Simulation summary

Within r2SCAN+rVV10, triclinic C15H21N2P (P-1) is found to have a hole mass (at 13° from [10−1]) of 23 m_e and a hole mass (at 24° from [101]) of 25 m_e.
Within DFT-r2SCAN, trigonal La2BiH2I (P-3m1) is found to have a hole mass (in the ab plane) of 2.8 m_e and a hole mass (along c) of 18 m_e.